{"compound": "CH3CH(CH3)OH on Cl-precovered Rh(111) (6.0 Cl/nm²)", "system": "surface cell area 1.01 nm²", "method": "rev-vdW-DF2", "q_Bader(ads) [e]": 0.09, "ΔWF on adsorption [eV]": -0.65, "highest-frequency harmonic mode of the adsorbate [1/cm]": 3531}
{"compound": "CH3CH(CH3)OH on Br-precovered Mo(110) (5.3 Br/nm²)", "system": "surface cell area 1.12 nm²", "method": "rev-vdW-DF2", "remark": "the layer rearranges into a higher form than its reference, and a lower one may exist", "q_Bader(ads) [e]": 0.01, "ΔWF on adsorption [eV]": -0.60, "highest-frequency harmonic mode of the adsorbate [1/cm]": 3461}
{"compound": "Ir(C2H4)2(O2C5H7) adsorbed on Si-precovered Ir(111) at 7.4 Si nm⁻²", "system": "1.61 nm² cell, acac: acetylacetonate", "method": "rev-vdW-DF2", "q_Bader(ads) [e]": -2.03, "ΔWF on adsorption [eV]": -0.83, "highest-frequency harmonic mode of the adsorbate [1/cm]": 3128}
{"compound": "Al(CH3)2 adsorbed on Al-terminated θ-CuAl2(001) precovered with 3.8 (Cp) per nm²", "system": "1.83 nm² cell", "method": "rev-vdW-DF2", "remark": "the surface itself rearranges; an adsorbed state may be short-lived; the search may have missed a lower arrangement of the layer", "q_Bader(ads) [e]": 0.45, "ΔWF on adsorption [eV]": 0.00, "highest-frequency harmonic mode of the adsorbate [1/cm]": 3046}
{"compound": "Ni(CH2CHCH2)Cp adsorbed on Al/Ni-terminated NiAl(110) precovered with 5.3 CH3 per nm²", "system": "surface cell area 0.94 nm²", "method": "rev-vdW-DF2", "q_Bader(ads) [e]": -0.04, "ΔWF on adsorption [eV]": -0.28, "highest-frequency harmonic mode of the adsorbate [1/cm]": 3153}
{"compound": "HCl(ads) on (Al,Rh)-terminated RhAl(110) with P preadsorbed at 7.9 nm⁻²", "system": "surface cell area 1.01 nm²", "method": "rev-vdW-DF2", "remark": "the layer has a lower arrangement that the search missed; the search may have missed a lower arrangement of the layer", "q_Bader(ads) [e]": -0.09, "ΔWF on adsorption [eV]": 0.07, "highest-frequency harmonic mode of the adsorbate [1/cm]": 2203}
{"compound": "cyclic surface species cyclo[C(CC)CCCHCH] on the mixed aluminum/ruthenium-terminated RuAl(110) face", "method": "rev-vdW-DF2", "q_Bader(ads) [e]": -2.22, "adsorption-induced work function change at a coverage of one adsorbate per 1.01 nm² [eV]": -0.37, "highest-frequency harmonic mode of the adsorbate [1/cm]": 3119}
{"compound": "SiH2I adsorbed on Si-terminated MnP-type RhSi(011) (axes b < a < c) precovered with 20.2 Rh per nm²", "system": "1.58 nm² cell", "method": "rev-vdW-DF2", "remark": "an adsorbed state may be short-lived", "q_Bader(ads) [e]": 0.53, "ΔWF on adsorption [eV]": -0.13, "highest-frequency harmonic mode of the adsorbate [1/cm]": 1536}
{"compound": "cyclo[CH(SiI)CHCHCHCH] adsorbed on Si-terminated HfSi(210) (axes b < c < a)", "method": "rev-vdW-DF2", "remark": "some starts fell apart, so it may be short-lived", "q_Bader(ads) [e]": -0.62, "adsorption-induced work function change at a coverage of one adsorbate per 1.07 nm² [eV]": -0.20, "highest-frequency harmonic mode of the adsorbate [1/cm]": 3136}
{"compound": "Si2H6 adsorbed on Si-terminated C54-TiSi2(111) precovered with 3.9 (Cp) per nm²", "system": "surface cell area 1.82 nm²", "method": "rev-vdW-DF2", "remark": "the layer has a lower arrangement that the search missed", "q_Bader(ads) [e]": -0.01, "ΔWF on adsorption [eV]": 0.05, "highest-frequency harmonic mode of the adsorbate [1/cm]": 2181}
{"compound": "TaCl5 on clean monoclinic HfO2(001)", "system": "intact molecule, surface coverage 0.95 nm^-2", "method": "r2SCAN+rVV10", "remark": "the surface is metastable, as it has a lower form; at best metastable, as a reacted form is lower in r2SCAN+rVV10", "total Bader charge summed over the adsorbate atoms, net of nuclear charge [e]": -0.26, "vacuum energy level shift on adsorption [eV]": 0.21}
{"compound": "Ru(CH2CHCHCH2)(PhEt) adsorbed on Ru(10-15) precovered with 11.8 H per nm²", "system": "1.69 nm² cell, PhEt: ethylbenzene", "method": "rev-vdW-DF2", "remark": "an adsorbate's ring lies on the surface, and has nearly left its metal", "q_Bader(ads) [e]": -0.33, "ΔWF on adsorption [eV]": -1.16, "highest-frequency harmonic mode of the adsorbate [1/cm]": 3075}